PtGe (P-3m1, #164) | DFT (PBEsol) | near-Fermi-level density of states (DOS, window half-width ≈ 0.2 eV) 0.332 states/eV per atom
Sn<sub>3</sub>Si<sub>7</sub> (R3m, #160), [11-20] axis strained uniaxially by +2% | DFT (PBEsol) | a-axis lattice constant 4.074 Å | lattice parameter c 49.88 Å | mass per unit volume 3.789 g cm⁻³ | average nearest-neighbor distance ⟨d<sub>NN</sub>⟩ 2.415 Å | smallest first-neighbour distance of tin 2.540 Å | distance from Sn to its farthest first-shell neighbor 2.810 Å